| Compound | Case | Theory | Remark | EB(Ti 2p3/2) (EF = 0, calibrated to one experimental line) [eV] |
|---|---|---|---|---|
| pristine (001) facet of C54-type TiSi2 | Ti atom (in C9H24N3Ti; bonded to 3 N, and to 2 Si and Ti of the surface) of reacted Ti(NEtMe)4 (split into C9H24N3Ti (on Si and Ti) and C3H8N (on Ti)), adsorbate coverage of 0.64 per nm² | r2SCAN ΔSCF on r2SCAN+rVV10 geometries | its lab check passed, but had no case like this; the thin slab distorts; the surface is metastable, as it has a lower form; its calibration, in a metal, may not carry over; other products may be lower; less sure for a transition metal in a compound | 454.75 |
| pristine TiN (100) facet | surface Ti atom (bonded to 5 N, and to Cl of the adsorbate; 0.1 Å above the adsorbate-free surface's top heavy atom) beside the adsorbed product of the step TaCl5 → TaCl4* + Cl*, adsorbate coverage of 0.86 per nm² | r2SCAN ΔSCF on r2SCAN+rVV10 geometries | its lab check passed, but had no case like this; its calibration, in a metal, may not carry over; the product may have lower forms | 455.27 |